Computed values

## ZrGe<sub>3</sub>O<sub>8</sub> (C222), in the ZrTi<sub>3</sub>O<sub>8</sub> lattice
WC results
directional harmonic mean hole mass ⟨1/m<sub>h</sub>*⟩⁻¹: 3.558 m_0

## CrNbCSi (R3m)
GGA-PBEsol results
E<sub>form</sub>: -0.29 eV per atom

## Ge<sub>3</sub>C (P6<sub>3</sub>mc)
GGA-PBE results
volume per atom: 17.8 A^3/atom

## ordered Cd<sub>0.25</sub>Mg<sub>0.75</sub>O, sheet
HSE06@PBE results
computed lowest direct bandgap: 4.039 eV